[r2SCAN meta-GGA] MoMnFeAl intermetallic (space group P4mm, tetragonal): shortest Fe–Al distance = 2.58 angstrom, shortest Mo–Fe distance = 2.58 angstrom, shortest Mn–Al distance = 2.65 angstrom
[r2SCAN meta-GGA] Cu3Ag (space group Imma): minimum Cu–Cu interatomic distance = 2.49 angstrom, shortest Cu–Ag distance = 2.64 angstrom
[r2SCAN meta-GGA] Y2RhZn3 intermetallic (space group Cm, monoclinic): minimum Zn–Zn interatomic distance = 2.51 angstrom, shortest Rh–Zn distance = 2.58 angstrom, shortest Y–Rh distance = 2.88 angstrom, shortest Y–Zn distance = 2.96 angstrom
[r2SCAN meta-GGA] strontium zinc phosphide (SrZnP14) (space group Pnma, orthorhombic): minimum P–P interatomic distance = 2.19 angstrom, shortest Zn–P distance = 2.40 angstrom, shortest Sr–P distance = 3.05 angstrom